Calculated properties

r2SCAN meta-GGA gives Al$_{2}$Zn$_{3}$ in P2$_{1}$/m, No. 11 an energy of formation of 0.03 eV per atom.

r2SCAN meta-GGA predicts that Ru$_{2}$Cr in C2/m, No. 12 has an energy of formation of 0.08 eV per atom.

r2SCAN meta-GGA predicts that polonium tetrafluoride in I4$_{1}$/amd, No. 141 has an energy of formation of -2.29 eV per atom.

r2SCAN meta-GGA predicts that RhNiLaSbP in P4/nmm, No. 129 has an energy of formation of -1.01 eV per atom.

r2SCAN meta-GGA gives Th$_{2}$C$_{2}$Se in C2/c, No. 15 an energy of formation of -1.11 eV per atom.

r2SCAN meta-GGA predicts that barium gadolinium fluoride in C2/c, No. 15 has an energy of formation of -4.33 eV per atom.

r2SCAN+U gives CeCm(PO$_{4}$)$_{2}$ in I$\bar{4}$m2, No. 119 an energy of formation of -3.29 eV per atom.

r2SCAN meta-GGA predicts that La2Pd4Sb3As in P-4m2 has an energy of formation of -0.97 eV per atom.

r2SCAN+U gives VHfSi$_{2}$O$_{7}$ in C2, No. 5 an energy of formation of -3.14 eV per atom.

r2SCAN meta-GGA predicts that SrPtSn in P-62m has an energy of formation of -0.88 eV per atom.

r2SCAN meta-GGA predicts that Zn$_{11}$Mg$_{17}$Si in Cm, No. 8 has an energy of formation of -0.06 eV per atom.

r2SCAN meta-GGA gives NpBa$_{2}$KO$_{5}$ in Immm, No. 71 an energy of formation of -2.93 eV per atom.

r2SCAN meta-GGA predicts that Sr$_{3}$CoC$_{3}$N$_{3}$ in P6$_{3}$/m, No. 176 has an energy of formation of -0.73 eV per atom.

r2SCAN+rVV10 predicts that RbBeCl3 in Cmc21 has an energy of formation of -2.00 eV per atom.

r2SCAN meta-GGA gives InHg$_{2}$KF$_{8}$ in P$\bar{1}$, No. 2 an energy of formation of -2.23 eV per atom.

r2SCAN+rVV10 gives PtTl$_{2}$Br$_{4}$Cl$_{2}$ in C2/m, No. 12 an energy of formation of -0.81 eV per atom.

r2SCAN meta-GGA predicts that Zr$_{2}$HfCaN$_{4}$ in Imma, No. 74 has an energy of formation of -1.84 eV per atom.

r2SCAN meta-GGA gives Ga$_{4}$CuIrY$_{2}$ in Amm2, No. 38 an energy of formation of -0.72 eV per atom.

r2SCAN+U predicts that Fe$_{3}$ZnCa$_{4}$Si$_{8}$O$_{24}$ in P2, No. 3 has an energy of formation of -2.94 eV per atom.

r2SCAN meta-GGA gives Pb$_{2}$As$_{3}$O$_{6}$Br in P2$_{1}$/m, No. 11 an energy of formation of -1.33 eV per atom.

r2SCAN+rVV10 gives Bi$_{5}$Ba in Cmmm, No. 65 an energy of formation of -0.30 eV per atom.

r2SCAN+rVV10 gives N$_{2}$H$_{8}$MoS$_{4}$ in Pnma, No. 62 an energy of formation of -0.46 eV per atom.

r2SCAN meta-GGA gives SnAuCu in I4/mmm, No. 139 an energy of formation of -0.06 eV per atom.

r2SCAN meta-GGA predicts that CuZr$_{2}$As$_{4}$ in P$\bar{4}$m2, No. 115 has an energy of formation of -0.80 eV per atom.

r2SCAN+rVV10 predicts that CsC$_{4}$O$_{3}$SF$_{9}$ in P2$_{1}$, No. 4 has an energy of formation of -1.66 eV per atom.

r2SCAN+rVV10 gives CdAg$_{3}$K$_{3}$Br$_{8}$ in R$\bar{3}$m, No. 166 an energy of formation of -1.15 eV per atom.

r2SCAN+rVV10 predicts that Na3InBi2 in P21/c has an energy of formation of -0.42 eV per atom.

r2SCAN+U predicts that Pu$_{2}$NpK$_{3}$O$_{9}$ in Cm, No. 8 has an energy of formation of -2.85 eV per atom.

r2SCAN+rVV10 gives Nb$_{3}$Br$_{7}$Cl in P3m1, No. 156 an energy of formation of -1.18 eV per atom.

r2SCAN meta-GGA gives Ga$_{3}$Zn$_{4}$MgLa$_{2}$ in P$\bar{4}$m2, No. 115 an energy of formation of -0.52 eV per atom.

r2SCAN+rVV10 predicts that AcCeRb$_{2}$S$_{4}$ in P2/m, No. 10 has an energy of formation of -2.15 eV per atom.

r2SCAN meta-GGA predicts that TiCu$_{6}$GeSe$_{8}$ in F$\bar{4}$3m, No. 216 has an energy of formation of -0.43 eV per atom.